{"compound": "atomic F adsorbed on Mo(110), with half a layer of O in threefold hollows (2×1)", "system": "coverage 0.89 per nm²", "method": "rev-vdW-DF2", "shortest bond from adsorbate F to surface Mo [Å]": 2.11}
{"compound": "SiOCH model surface of methylated a-SiO2 (2.8 Si-CH3/nm², 1.4 OH/nm²)", "system": "reaction C4H10O3P* + H* → BuPO3H2 at a full inhibitor layer of butylphosphonic acid (bound by BuPO3H2 + OH* → PC4H10O3* + H2O; 0.7 per nm²), 1.45 nm² cell", "method": "ωB97M-V//r2SCAN+rVV10", "remark": "r2SCAN+rVV10 missed its lab check on layers' densities and losses; a lower path may exist; one patch of a glass that a learned potential made; the products lie above the transition state; the saddle may be that of another motion; the slab may have a lower form", "Ea [eV]": 1.33}
{"compound": "an isolated pair of neutral Ca and Ta atoms", "system": "lowest electronic state found, head-on collision, by centre-of-mass energy", "method": "scalar-relativistic MP2", "remark": "not checked against measurements", "turning-point distance for a collision energy of 300 eV [Å]": 0.838, "turning-point distance for a collision energy of 1000 eV [Å]": 0.608, "turning-point distance for a collision energy of 3000 eV [Å]": 0.433}
{"compound": "InGaZnO4 in the amorphous phase", "system": "O atom (bonded to 3 In and 1 Zn; 2.65 Å from the defect) at an O vacancy holding one H (charge +1; as H on metal; the missing O was bonded to 3 In and 1 Ga; nearest metals In at 2.1 Å, In at 2.2 Å, Ga at 2.3 Å, In at 2.3 Å and Ga at 3.3 Å)", "method": "LAK on r2SCAN geometries", "remark": "such values missed their lab check; a learned potential made the glass", "¹⁷O quadrupole coupling constant (C_Q) [MHz]": 4.16}
{"compound": "antiparallel bilayer of boron phosphide on WS2 in AbA Ac stacking", "system": "sites lettered from the bottom, anions in capitals, strained to a common lattice", "method": "optB86b-vdW", "remark": "not checked against measurements; sensitive to the choice of valence shells", "energy relative to AbA Ba stacking [meV per unit cell]": 24.99, "van der Waals gap (distance between facing atomic planes) [Å]": 3.679}
{"compound": "amorphous In-Ga-O with In:Ga = 2:1", "system": "In atom (neighbours O at 2.12, 2.16, 2.16, 2.19, 2.29 and 2.39 Å; nearest metal Ga at 3.13 Å; 2.61 Å from the defect) at interstitial H (charge +1; as a hydroxyl; nearest metals In at 2.4 Å, In at 2.6 Å, In at 2.7 Å, In at 2.7 Å and Ga at 2.9 Å)", "method": "r2SCAN", "remark": "not checked against measurements; a learned potential made the glass; without the cell's charged background, about 0.2 eV higher per unit of positive charge; with the core hole its sign may differ", "initial-state ΔBE(In 1s) vs. the In mean in the defect-free film [eV]": 0.34, "initial-state ΔBE(In 1s) vs. the same atom without the defect [eV]": 0.36}
{"compound": "cluster of 5 Pt atoms on the bare MgO(100) surface", "system": "lowest form found, unreacted with the surface", "method": "PBEsol", "remark": "the same calculation in r2SCAN+rVV10 missed its lab check", "Eb = [n E_adatom/slab − E_cluster/slab − (n − 1) E_slab]/n [eV]": 1.51, "reaction energy for cluster(N) → cluster(N−1) + isolated adatom, all adsorbed [eV]": 2.36, "E/atom above the bulk metal [eV]": 2.02, "E_3 + E_2 − EN (adsorbed clusters, N the total number of atoms) [eV]": 3.50}
{"compound": "Si(100)-(2×1), with one Cl on each dimer atom", "system": "reacted ClF3 (split into Cl (on Si) and 3 × F (on Si)), coverage 0.85 per nm²", "method": "r2SCAN on r2SCAN+rVV10 geometries", "remark": "other products may be lower", "change in vacuum level on adsorption (after minus before) [eV]": 0.02}
{"compound": "alpha-Al2O3", "space_group": "No. 167", "system": "Y incorporated on the Al sublattice (YAl), neutral, 1e20 defects/cm³, averaged over directions", "method": "PBEsol (partly with r2SCAN force constants) + T-matrix and Boltzmann transport", "remark": "the same calculation in r2SCAN missed its lab check", "κ_lat at 300 K with the defects modeled as pure mass disorder [W/(m K)]": 30.0, "LTC at 300 K with the defect modelled solely by changes in interatomic force constants [W/(m K)]": 29.3}
{"compound": "*AlH(CH3)2F → *AlH(CH3)2 + *F on Al3Ta(110) (Al-terminated)", "method": "RPBE//rev-vdW-DF2", "remark": "this method puts whole depositions too far uphill", "energy change of the surface reaction, each species adsorbed on its own [eV]": 0.41}
{"compound": "bare Ru(0001) versus methylated amorphous SiO2 (a model of SiOCH), with 2.8 Si-CH3 and 1.4 OH per nm²", "system": "initial uptake of bis(ethylcyclopentadienyl)ruthenium after the inhibitor (dimethylamino)trimethylsilane (100 Pa; a layer with a one-molecule gap in each cell wherever it stays, which leaves SiOCH with none), precursor at 10 Pa", "method": "transition-state theory on optB88-vdW//r2SCAN+rVV10 (no better than guessing on published processes)", "remark": "r2SCAN+rVV10 missed its lab check on sticking probabilities; first steps on ideal surfaces, not a film's selectivity; one patch of a glass that a learned potential made; the slab may have a lower form; this approach missed its lab check on selectivity; uptake on Ru(0001) may be too high; uptake on SiOCH may be too high", "base-10 logarithm of the uptake rate on Ru(0001) relative to SiOCH at 250 °C": 14.7, "base-10 logarithm of the uptake rate on Ru(0001) relative to SiOCH at 350 °C": 12.4}
{"compound": "the asymmetric 53° grain boundary (12 -10 -2 3)/(-4 -6 10 13) in hcp Ru", "method": "r2SCAN", "excess volume per area, ΔV/A [Å]": 0.25, "d_min(Ru-Ru) [Å]": 2.32}
{"compound": "the gas-phase dissociative electron attachment e⁻ + SiBr2I2 → SiBr2I⁻ + I", "method": "PBE0-D3(BJ)//ωB97X-D3(BJ)", "remark": "not checked against measurements", "0 K thermochemical limit for the reaction [eV]": -0.17}
{"compound": "H3PO4 attack on a GaCl2(H2O)-SbH2 cluster representing GaSb with Ga–Sb bond rupture in aqueous medium", "system": "3 further explicit waters, etchant at 1 mol/L, direct path with no adduct", "method": "ωB97M-V/C-PCM//B3LYP-D4", "remark": "this method missed its lab check; the change with temperature is unreliable; a lower path may exist; the metal has fewer neighbors than in many solids, so may react far more easily than its film; the metal may hold too few waters; ωB97M-V's barriers on metals are below measured ones", "log10(k_Eyring/s⁻¹) per bond at 80 °C with 1 mol/L etchant": -6.5, "log10(k_Eyring/s⁻¹) per bond at 160 °C with 1 mol/L etchant": -4.0}
{"compound": "Ge-H scission by HF (aq., Ge(GeH3)2(SiH3)-H cluster for SiGe)", "system": "3 further explicit waters, etchant at 1 mol/L, direct path with no adduct", "method": "ωB97M-V/SMD//B3LYP-D4", "remark": "this method missed its lab check", "reactant-complex free energy at 25 °C, referenced to the free reactants [kJ mol⁻¹]": 28.0, "transition-state Gibbs energy with respect to the separated reactants at 25 °C (Ge-F bond forming, Ge-H bond breaking, hydrogen transfer) [kJ mol⁻¹]": 147.4, "ΔG(separated reactants → product complex) at 25 °C [kJ mol⁻¹]": 20.7}
{"compound": "pristine (111) facet of Cu", "system": "ordered monolayer of the thiol C11H22S (R-SH → RS* + ½ H2, R = undec-10-enyl), 3.64 molecules per nm², 1 per cell", "method": "r2SCAN+rVV10 on rev-vdW-DF2 geometries", "remark": "this kind of calculation missed its lab check; without the metal adatoms that real thiolates bind; such changes were mostly too negative", "work function shift relative to the uncoated surface [eV]": -0.81}
{"compound": "the reaction SiHCl2* → SiHCl* + Cl* on Si-terminated Mo3Si(110)", "method": "RPBE//rev-vdW-DF2", "remark": "not checked against measurements", "energy change of the surface reaction, each species adsorbed on its own [eV]": 0.07}
{"compound": "Ta2C", "space_group": "No. 164", "system": "Si hopping between interstitial positions", "method": "PBEsol on r2SCAN geometries", "remark": "not checked against measurements", "migration energy along [001] [eV]": 3.61, "upper bound on the migration barrier for three-dimensional diffusion [eV]": 3.73, "highest saddle-point energy along the Si diffusion path relative to bulk Si [eV]": 7.03, "relative energy of the true interstitial configuration, referenced to the most stable configuration with the atom on a host site [eV]": 0.12, "diffusion barrier between interstitial sites, excluding paths that rest on a host atom's site [eV]": 3.49}
{"compound": "α-Si3N4", "space_group": "P31c", "system": "interstitial Zn", "method": "DD-RSH-CAM", "remark": "a lower state may be missing; this method missed its lab check", "(+2/+1) thermodynamic transition level above the valence band edge [eV]": 3.54, "(+2/+1) thermodynamic transition level below the conduction band edge [eV]": 3.72, "(+1/0) thermodynamic transition level above the valence band edge [eV]": 4.27, "(+1/0) thermodynamic transition level below the conduction band edge [eV]": 2.98}
{"compound": "P42/nmc-phase ZrO2 whose cation sites are 6.25% Ga and whose O sites are 1.56% vacant, the vacancies compensating the dopant", "system": "clamped to the polar phase's (001) plane at +1% biaxial strain, in its own lowest orientation, one quasi-random Zr30Ga2O63 cell", "method": "r2SCAN+rVV10", "remark": "not checked against measurements; the tetragonal cell is distorted, and is tetragonal only on average", "mean optical dielectric constant": 4.95}
{"compound": "Pbcn-phase HfO2 with Y and Nb substituting 12.5% and 12.5% of the cations, respectively", "system": "stress-free, one quasi-random Hf24Y4Nb4O64 cell", "method": "HSE06 on r2SCAN+rVV10 geometries", "remark": "not checked against measurements", "highest occupied level relative to that of the polar Pca2_1 phase, aligned at the anions [eV]": -0.34, "conduction band minimum relative to that of the polar Pca21 phase (aligned at the anions) [eV]": 0.29}
{"compound": "CH3(a) → CH2(a) + H(a) on the Al-terminated (001) face of θ-CuAl2", "method": "harmonic transition-state theory on rev-vdW-DF2", "remark": "this method missed its lab check on barriers", "log10 of the forward rate constant in s⁻¹ at 200 °C": -2.2, "log10 of the forward rate constant in s⁻¹ at 300 °C": 0.3, "log10 of the forward rate constant in s⁻¹ at 400 °C": 2.0, "log10 of the site-normalized backward rate constant in s⁻¹ at unit coverages, 300 °C": 0.2}
{"compound": "the reaction CHCHCHCCH* → CHCHCCH* + CH* on Si-terminated IrSi(011) (axes b < a < c)", "method": "RPBE//rev-vdW-DF2", "remark": "not checked against measurements", "energy change of the surface reaction, each species adsorbed on its own [eV]": 0.70}
{"compound": "one Al atom on free-standing monolayer 1T-PtS2 with one S vacancy in the upper face", "method": "HSE06+rVV10 on r2SCAN+rVV10 geometries", "remark": "not checked against measurements; may not be converged; assumes that the spin changes freely", "through-layer migration barrier for an atom landing on the upper face, relative to its landing site [eV]": 2.46, "bottom-to-top penetration barrier (Eb) from the as-landed adsorbed state [eV]": 0.59}